DFT results

We ran HSE06 ΔSCF on r2SCAN+rVV10 geometries on a C atom (bonded to 3 H and C; C-C 1.53 Å; one of 2 alike) of intact adsorbed GaEt3 on hydroxyl-covered monoclinic ZrO2(-111) with a bridging OH density of 4.5 × 10¹⁴ cm⁻² (coverage 0.75 × 10¹⁴ cm⁻²) (remark: its lab check passed, but had no case like this; a bond of the surface opens) and found that its core-level C 1s binding energy (from the vacuum level of the adsorbate-free surface, calibrated to one measured line) is 289.04 eV.